First-principles data

HgCd3Zn4Te8 [R3m], +1.2% shear deformation between [0001] and [1-100] by AK13 → CBM effective mass 0.15 mₑ
Cs2HgSe2 [C2/m] by optPBE-vdW → CBM effective mass 0.38 mₑ
Lu2S3 [R-3m] by r2SCAN+D3(BJ) → CBM effective mass 0.58 mₑ
α-V2O5 [Pmmn] by rVV10 → CBM effective mass 2.73 mₑ
C8H8ClNO6 [P-1], at 6 GPa by r2SCAN+D3(BJ) → CBM effective mass 1.85 mₑ
Al6N5Sb [R3] by vdW-DF2 → CBM effective mass 0.20 mₑ
YTaN2O [Pmc2_1], P = 10 GPa by DFT-r2SCAN → CBM effective mass 1.14 mₑ
BaLi4P2 [R-3m] by r2SCAN+rVV10 → CBM effective mass 0.45 mₑ
NaBrF2 [R-3m], P = 15 GPa by DFT-HSE06 → CBM effective mass 0.69 mₑ
Mg2GeSiO6 [Cc] by DFT-r2SCAN → CBM effective mass 0.45 mₑ
Sr3Al2O6 [I4/mmm], (100)-plane biaxial strain: -2.4% by DFT-r2SCAN → CBM effective mass 0.64 mₑ
TiSn2S5Se [Cm] by r2SCAN+D3(BJ) → CBM effective mass 1.08 mₑ
scheelite SrWO4 [I4_1/a], uniaxially strained by +3% along [110] by mBJ → CBM effective mass 3.85 mₑ
CuFeCl3Br [P1] by DFT-PBEsol (remark: doubtful) → CBM effective mass 3.99 mₑ
InAlS3 [P6_3/mmc], (10-10)-plane biaxial strain: +2% by DFT-PBEsol → CBM effective mass 0.14 mₑ
Ge3Sn2SiN8 [Pm] by DFT-PBEsol → CBM effective mass 0.23 mₑ
wolframite InTaO4 [P2/c], +2% biaxial strain in the (010) plane by DFT-r2SCAN → CBM effective mass 1.06 mₑ
Pb3STeSe [C2/m], +2.4% biaxial strain in the (100) plane, other dimensions held by AM05 → CBM effective mass 0.14 mₑ
CaGeC2O6 [R-3] by DFT-r2SCAN → CBM effective mass 1.10 mₑ
MgGeO3 [P2_1/m] by r2SCAN+D3(BJ) → CBM effective mass 0.38 mₑ
LaAlTiO5 [C2/c] by DFT-HSE06 → CBM effective mass 3.27 mₑ
Mg2TiO4 [Imma], (010)-plane biaxial strain: -0.8% by DFT-r2SCAN → CBM effective mass 1.70 mₑ
Hg2Mg3Se5 [R3m] by DFT-r2SCAN → CBM effective mass 0.09 mₑ
SrCuSF [P4/nmm] by r2SCAN+D3(BJ) → CBM effective mass 0.36 mₑ
rock-salt ZnO [Fm-3m], -0.5% uniaxial strain along [111] by HSEsol → CBM effective mass 0.22 mₑ [expt.: unstrained ZnO (phase not stated): electron mass = 0.24 m_e (single crystal, bare mass, magnetic field perpendicular to c, cyclotron resonance)]
C6H11NSe5 [P1], P = 8 GPa by rVV10 → CBM effective mass 1.08 mₑ
MgSn3O4 [I4mm], constrained to the CdSn3O4 lattice by r2SCAN+D3(BJ) → CBM effective mass 0.32 mₑ
C3H8ClNO4 [P2_1/c] by rVV10 → CBM effective mass 1.39 mₑ
LaLiCdAs2 [P3m1], +1.5% biaxial strain in the (0001) plane, other dimensions held by DFT (LDA) (remark: doubtful: the result may owe much to the strain of another method's geometry) → CBM effective mass 0.14 mₑ
C4H8N10O8 [P-1], P = 1 GPa by r2SCAN+D4 (remark: doubtful) → CBM effective mass 4.19 mₑ
FrCrSe2 [R-3m] by MS2 → CBM effective mass 0.47 mₑ
Ga5AlP4As2 [Cm] by DFT (LDA) (remark: doubtful) → CBM effective mass 0.14 mₑ